Simulation summary

With DFT (r2SCAN), we obtain for the (111) surface plane of Sc<sub>4</sub>Ru<sub>2</sub>ZnAl (P4/mmm) a surface formation energy of 1.7 J/m2.
Calculations on YInTe<sub>2</sub> (R-3m) (carriers: holes, per-atom: 0.1) with DFT (r2SCAN) yield a r2SCAN-calculated critical temperature for superconductivity at a hole doping level of 0.1 per atom of 1.5 K, a T<sub>c</sub> (anisotropic, r2SCAN, 0.1 holes/atom) of 1.6 K, an electron-phonon coupling strength calculated with r2SCAN at a hole concentration of 0.1 per atom of 0.61 and a logarithmic average frequency of the Eliashberg function α²F(ω) from r2SCAN with 0.1 doped holes per atom of 6.1 meV.
Calculations on K<sub>2</sub>CuVSe<sub>2</sub>S<sub>2</sub> (P-1) (temperature: 300) with Boltzmann equation in r2SCAN yield an average lattice thermal conductivity at 300 K (r2SCAN) of 0.60 W/m·K, a smallest eigenvalue of the κ<sub>L</sub> tensor at 300 K (r2SCAN-BTE) of 0.37 W/m·K, a max-to-min anisotropy ratio of the phonon thermal conductivity at 300 K from r²SCAN BTE calculations of 2.81, an average phonon linewidth-to-frequency ratio at 300 K from the Boltzmann transport equation with r2SCAN of 6.13 % and a proportion of κ<sub>L</sub> due to wave-like phonon tunnelling at 300 K (Boltzmann equation, r2SCAN) of 30.78 %.
Calculations on YW2O6 (Pmc21) with DFT (r2SCAN) yield a modulus of elasticity in shear of 75 GPa and a Young's modulus of 199 GPa.
With DFT (r2SCAN), we obtain for FeNiB<sub>2</sub> (Amm2) a maximum local magnetic moment of 1.80 μ_B, a saturation magnetization of 0.00 T, an absolute value of the spin polarization at E<sub>F</sub> of 0.00 % and an energetic preference for ferromagnetism over the lowest-lying alternative ordering of -11 meV per magnetic atom.
With r2SCAN+rVV10, we obtain for CsKSb<sub>2</sub>S<sub>4</sub> (C2) an atomic volume of 33 Å³/atom.
With DFT (r2SCAN), we obtain for ScZrTiB<sub>6</sub> (P6mm) a bulk modulus B of 230 GPa.
Calculations on Si<sub>8</sub>C<sub>7</sub> (C222) with DFT (r2SCAN) yield an atomic volume of 11 Å³/atom.
With DFT (r2SCAN), we obtain for AgInS<sub>2</sub> (R3m) a calculated direct gap E<sub>g</sub>^dir of 1.28 eV. As measured, AgInS2 (chalcopyrite, I-42d) has a band gap of 1.9 eV.
With hybrid DFT (HSE06), we obtain for IrSiSe (P2<sub>1</sub>/c) a calculated direct gap E<sub>g</sub>^dir of 1.74 eV and a calculated band gap including spin-orbit coupling of 1.59 eV.
Calculations on MgAs2Cl2 (P-3m1) with r2SCAN+rVV10 yield a ΔH<sub>f</sub> of -1.3 eV/atom.
Calculations on Li<sub>5</sub>Sc<sub>4</sub>TiIr<sub>4</sub>InSn<sub>5</sub> (I-4) with r2SCANh yield a net magnetization of 0.0 Bohr magnetons per atom.
With r2SCAN+DMFT at 600 K with no U on the anions and a fixed double counting, we obtain for KFe2Al3Te2 (P2/c) (double counting: fixed, bands: r2scan, kelvin: 600, wavelength: 5000) a paramagnetic gap from the DMFT optics calculation of 0.0 eV, a DMFT-calculated reflectivity R at λ = 5000 nm of 64 %, a DMFT-calculated linear absorption coefficient for 5000 nm light of 13.4 per μm, a conductivity spectral weight from 0 to 0.5 eV in DMFT, normalised to its band-theory value of 71 %, a flat-surface solar absorptivity calculated by DMFT of 68 % and a daylight transmittance of a 10 nm film of the metal from dynamical mean-field theory of 57 %.
With DFT (r2SCAN), we obtain for the (20-1) surface plane of MnBe<sub>2</sub>B<sub>2</sub> (C2/m) a surface formation energy of 1.7 J/m2.
With Meep, on r2SCAN+rVV10 with the gap of HSE06, we obtain for MgTe (F-43m) a 248 nm extinction ratio as a wire-grid polarizer of 56.7 dB and a 248 nm transmittance as a wire-grid polarizer of 25 %.
Calculations on scheelite LiYF<sub>4</sub> with an optimally tuned hybrid (PBE-based, with a spin-orbit correction) yield a calculated direct–fundamental bandgap difference (optimally tuned hybrid functional) of 0.00 eV.
With phonons alone in r2SCAN, at 300 K, we obtain for ScTi2VB8 (Fmmm) a r2SCAN electron mean free path at 300 K of 24.1 nm.
With r2SCAN+rVV10, we obtain for Lu<sub>3</sub>HfTe<sub>4</sub> (Pm-3m) an energy width of the hyperbolic regime of 0.00 eV, a C* (CIE L*C*h) of 34, a CIELAB lightness of 75, an a* value of 0.00, a CIE 1976 colour parameter b* of 34 and a minimum plasma energy over polarizations of 3.90 eV.
Calculations on Zn<sub>2</sub>BeO<sub>3</sub> (Cmc2<sub>1</sub>) with DFT (r2SCAN) yield a calculated density of 5.28 g/cm3, an E<sub>compound</sub> − E<sub>competing</sub> phases of 21 meV per atom and an atomisation energy per atom of 4.61 eV/atom.
Calculations on Mn<sub>5</sub>Fe<sub>2</sub> (Cmmm) with DFT (r2SCAN) yield an atomic volume of 13 Å³/atom.
With r2SCAN+rVV10, we obtain for the (20-3) surface of ZrSn2Se4 (C2/m) a surface formation energy of 0.2 J/m2.
Calculations on Cs₂RbGaOS₂ (P2₁/c) (temperature: 300) with Boltzmann equation in the hybrid HSE06 yield an average phonon linewidth-to-frequency ratio at 300 K from the Boltzmann transport equation with HSE06 of 8.45 %.
Calculations on SrLaNiH<sub>5</sub> (P2<sub>1</sub>/m) with DFT (r2SCAN) yield a net magnetization of 0.0 Bohr magnetons per atom.
Calculations on ordered Sn<sub>0.5</sub>Ge<sub>0.5</sub> (F-43m) (start: HSE06) with G0W0@HSE06 with spin-orbit coupling yield a classification margin from one-shot GW of 0.11 eV and an E<sub>inv</sub> (G0W0, negative for inverted bands) of -0.11 eV.
With r2SCAN+U, we obtain for the (011) surface of BiFeO3 (Pna21) a surface formation energy of 0.9 J/m2.
With DFT (r2SCAN), we obtain for RbIr2B2 (I4/mmm) a variation of reflectance R with polarisation at 633 nm of 11 points, an average interband ε<sub>2</sub> from 800 to 2500 nm of 1.4, a mean absorption cross section per unit volume of a small sphere in water at wavelengths from 700 to 1350 nm of 8.8 μm² per μm³ and a mean absorption cross section per unit volume of a small sphere in water at wavelengths from 400 to 700 nm of 12.9 μm² per μm³.
With r2SCAN+rVV10, we obtain for Ac<sub>4</sub>Cd<sub>5</sub>In<sub>3</sub> (P3m1) a calculated density of 8.33 g/cm3, an atomisation energy per atom of 3.00 eV/atom and a N(E<sub>F</sub>) of 0.647 per eV per atom.
With DFT (r2SCAN), we obtain for LiAlTi<sub>2</sub>O<sub>6</sub> (R3) a calculated density of 3.93 g/cm3, an E<sub>compound</sub> − E<sub>competing</sub> phases of 25 meV per atom and an atomisation energy per atom of 6.32 eV/atom.
With DFT (r2SCAN), we obtain for perovskite KCuF<sub>3</sub> (I4/mcm) a bulk modulus B of 63 GPa.
With r2SCAN+U, we obtain for MgMnF<sub>4</sub> (Cmmm) a modulus of elasticity in shear of 39 GPa and a Young's modulus of 103 GPa.
With DFT (r2SCAN), we obtain for AlSb (Pm-3n) a net magnetization of 0.0 Bohr magnetons per atom.
Calculations on Ba<sub>2</sub>PtTe (Fm-3m) with r2SCAN+rVV10 yield a calculated density of 7.63 g/cm3, an E<sub>compound</sub> − E<sub>competing</sub> phases of 201 meV per atom and an atomisation energy per atom of 4.55 eV/atom.